crystal	system	method	remark	surface stress component parallel to the 5.09 Å lattice vector (positive = tensile) [N/m]	surface stress τ transverse to the 5.09 Å unit-cell edge (τ > 0 tensile) [N/m]	magnitude of the surface shear stress along the 5.09 Å cell edge [N/m]
free-standing HfO2 slab (parent phase: monoclinic P21/c, orientation: (011), cation layers: 8)	H2O uptake: 5 per 37 Å² per face	r²SCAN+rVV10	not checked against measurements	-0.52	0.08	0.10